{"formula": "BaMgPtAl", "sg": "R3m", "xc": "r2SCAN", "reflectance at 450 nm [%]": 30, "reflectance at 550 nm [%]": 58, "reflectance at 633 nm [%]": 63, "reflectance at 650 nm [%]": 63}
{"formula": "Zr₄InC₂Sb", "sg": "P-6m2", "xc": "r2SCAN", "reflectance at 450 nm [%]": 43, "reflectance at 550 nm [%]": 51, "reflectance at 633 nm [%]": 54, "reflectance at 650 nm [%]": 55}
{"formula": "La₄ZnAl₂", "sg": "R-3m", "xc": "r2SCAN", "reflectance at 450 nm [%]": 62, "reflectance at 550 nm [%]": 54, "reflectance at 633 nm [%]": 56, "reflectance at 650 nm [%]": 57}
{"formula": "CaCuZn₂", "sg": "R3m", "xc": "r2SCAN", "reflectance at 450 nm [%]": 63, "reflectance at 550 nm [%]": 62, "reflectance at 633 nm [%]": 69, "reflectance at 650 nm [%]": 72}
{"formula": "Mg₃PtZn", "sg": "Pmmn", "xc": "r2SCAN", "reflectance at 450 nm [%]": 69, "reflectance at 550 nm [%]": 77, "reflectance at 633 nm [%]": 77, "reflectance at 650 nm [%]": 76}
{"formula": "Ca₂LaAl₆", "sg": "P6/mmm", "xc": "r2SCAN", "reflectance at 450 nm [%]": 57, "reflectance at 550 nm [%]": 59, "reflectance at 633 nm [%]": 59, "reflectance at 650 nm [%]": 59}
{"formula": "PdPt₇Bi₂Sb₂", "sg": "I4/mmm", "xc": "r2SCAN", "reflectance at 450 nm [%]": 58, "reflectance at 550 nm [%]": 61, "reflectance at 633 nm [%]": 68, "reflectance at 650 nm [%]": 69}
{"formula": "Zr3CuS", "sg": "Cmcm", "xc": "r2SCAN", "reflectance at 450 nm [%]": 46, "reflectance at 550 nm [%]": 52, "reflectance at 633 nm [%]": 53, "reflectance at 650 nm [%]": 54}
{"formula": "CaLa₂MgO", "sg": "P4/mmm", "xc": "r²SCAN+rVV10", "reflectance at 450 nm [%]": 52, "reflectance at 550 nm [%]": 55, "reflectance at 633 nm [%]": 59, "reflectance at 650 nm [%]": 58}
{"formula": "Er5Mg24", "sg": "I-43m", "xc": "r2SCAN", "reflectance at 450 nm [%]": 70, "reflectance at 550 nm [%]": 70, "reflectance at 633 nm [%]": 76, "reflectance at 650 nm [%]": 76}
{"formula": "Ba₄IrI₂Br", "sg": "P2/m", "xc": "r²SCAN+rVV10", "reflectance at 450 nm [%]": 28, "reflectance at 550 nm [%]": 23, "reflectance at 633 nm [%]": 19, "reflectance at 650 nm [%]": 18}
{"formula": "Sc3AlO", "sg": "Cmcm", "xc": "r2SCAN", "reflectance at 450 nm [%]": 42, "reflectance at 550 nm [%]": 42, "reflectance at 633 nm [%]": 45, "reflectance at 650 nm [%]": 46}